Formula, Symmetry, Theory, Remark, Result
LaCuAu4Ga2, R-3m, r2SCAN, -, permittivity at 633 nm (ε1) -11; permittivity at 633 nm (ε2) 15
monoclinic KHTeOF4, No. 4, r2SCAN, -, "electrons per atom (filled shells, Te 5p) 1.6; band centre from the valence band top (filled shells, Te 5p) -4.18 eV; electrons per atom (filled shells, O 2p) 5.0; band centre from the valence band top (filled shells, O 2p) -2.54 eV; electrons per atom (filled shells, F 2p) 5.6; band centre from the valence band top (filled shells, F 2p) -2.78 eV"
trigonal Cs3BaSr2Cl9, No. 164, r²SCAN+rVV10, -, energy of formation -2.66 eV per atom
Ba2PdCrO6, P-3m1, r2SCAN, -, other spins edge below the valence band top 1.02 eV; other spins edge above the conduction band bottom 1.24 eV
trigonal AcRhPuO6, No. 149, r2SCAN, -, energy of formation -2.53 eV per atom
triclinic NiPS4, No. 2, r²SCAN+rVV10, -, electron density of states mass 4.4 m_e; effective density of conduction states at 300 K 2.3e+20 per cm³; distance to the next conduction band of its spin 0.01 eV; hole mass 3.6 m_e; hole density of states mass 4.7 m_e; effective density of valence states at 300 K 2.5e+20 per cm³
tetragonal ordered Mg0.5Zn0.5Se, No. 122, r²SCAN+rVV10, -, quadrupole coupling size (Zn) 0.925 MHz; highest NQR line (Zn) 0.278 MHz; field gradient Vzz (Se) -7.72 ×10²¹ V/m²; field gradient's asymmetry (Se) 0.98
orthorhombic Na3Sr, No. 71, r2SCAN, -, nearest neighbours (Na–Na) 3.62 Å; nearest neighbours (Na–Sr) 3.86 Å
triclinic Mn5Ti(PO4)6, No. 1, r²SCAN+U, -, shear modulus 54.6 GPa; Young's modulus 144 GPa; Poisson ratio 0.32; density 3.38 g/cm³; hydrostatic bulk modulus 130 GPa; universal anisotropy index 0.22
Ce2OsPt3Si4, P-4m2, r2SCAN, -, mean Bader charge (Ce) 1.62 e; mean Bader charge (Os) -1.15 e; mean Bader charge (Pt) -1.83 e; mean Bader charge (Si) 0.85 e
Sr2CaWO6, I4/m, r²SCAN shifted to the HSE06 gap, -, refractive index at 589 nm (across c) 2.06; refractive index at 589 nm (along c) 2.07
La2Zn5Al3, Ibam, r2SCAN, -, permittivity at 633 nm (ε1) 0.34; permittivity at 633 nm (ε2) 22
triclinic C9H7I2Mo, No. 2, r²SCAN+rVV10, -, gap slope with pressure -62.3 meV/GPa; computed gap slope with log volume 0.66 eV; computed least direct gap slope with log volume 0.19 eV; hydrostatic bulk modulus 10.5 GPa
monoclinic Ag3Ni2RhO6, No. 12, r²SCAN+U, -, resistivity times mean free path along worst axis 44.8 ×10⁻¹⁶ Ω m²; spin polarisation of current 100 %
triclinic Mg4GaSn2, No. 1, r2SCAN, -, "electrons per atom (filled shells, Sn 5p) 3.6; band centre from the Fermi level (filled shells, Sn 5p) -2.61 eV"
monoclinic Mn2FeI6, No. 12, r²SCAN+U+rVV10, -, mean spins with what they induce (Mn) 5 μB; mean spins with what they induce (Fe) 4 μB
trigonal CaAlGe2, No. 164, r2SCAN, -, energy of formation -0.50 eV per atom
monoclinic Sc5Ag, No. 8, r2SCAN, -, mean Bader charge (Ag) -2.10 e
orthorhombic ScRuRhAl, No. 47, r2SCAN, -, quadrupole coupling size (Ru) 67.0 MHz; highest NQR line (Ru) 20.1 MHz; field gradient Vzz (Rh) -7.68 ×10²¹ V/m²; field gradient's asymmetry (Rh) 0.07; field gradient Vzz (Al) -1.18 ×10²¹ V/m²; field gradient's asymmetry (Al) 0.69
orthorhombic VPd6Au5, No. 71, r2SCAN, -, "sizes of spin moments (with spin-orbit coupling, V) 1.84 μB"
Sr2Ir3CuGe4, P-4m2, r2SCAN, -, quadrupole coupling size (Cu) 20.4 MHz; highest NQR line (Cu) 10.2 MHz
CaVNiP2, I-4m2, r2SCAN, -, states at the Fermi level per eV per atom of its element (Ca 3d) 0.12; states at the Fermi level per eV per atom of its element (V 3d) 0.78; states at the Fermi level per eV per atom of its element (Ni 3d) 0.29; states at the Fermi level per eV per atom of its element (P 3p) 0.12
monoclinic AgAuF5, No. 15, HSE06, -, computed band gap 2.54 eV
tetragonal La2FeIn8, No. 123, r2SCAN, "metallic, and in good metals electrons carry most of the heat", bulk over shear modulus 1.74; longitudinal sound speed 3.70 km/s; transverse sound speed 2.11 km/s; mean sound speed 2.35 km/s; Debye temperature 238 K; minimum lattice thermal conductivity 0.51 W/(m K)
tetragonal Sc5Al, No. 123, r2SCAN, -, mean Bader basin volume (Sc) 20.4 Å³; mean Bader basin volume (Al) 30.3 Å³
CsRb(SeH)2, Pm, HSE06, -, computed least direct gap 3.63 eV; computed band gap with spin-orbit coupling 3.51 eV; computed least direct gap with spin-orbit coupling 3.51 eV
tetragonal Sr2MgPt4Sn3, No. 115, r2SCAN, -, nearest neighbours (Pt–Sn) 2.64 Å; nearest neighbours (Mg–Pt) 2.69 Å; nearest neighbours (Sr–Sn) 3.49 Å
Mn4ZnInC2, P-6m2, r2SCAN, -, bulk modulus 140 GPa
tetragonal Fe6CoIr, No. 123, r2SCAN, -, states at Fermi level with spin-orbit coupling 0.32 per eV per atom; cohesive energy with spin-orbit coupling 4.97 eV/atom
tetragonal Ag2AlSnSe4, No. 82, r²SCAN+rVV10, -, resistivity times mean free path along worst axis 116 ×10⁻¹⁶ Ω m²; spin polarisation of current -29 %
orthorhombic SrPtZn2Sn, No. 44, r2SCAN, -, mean Bader basin volume (Sr) 19.2 Å³; mean Bader basin volume (Pt) 28.2 Å³; mean Bader basin volume (Zn) 18.6 Å³; mean Bader basin volume (Sn) 24.7 Å³
monoclinic FePt3Ga, No. 15, r2SCAN, -, magnetisation 0.62 T; spin polarisation at Fermi level -28 %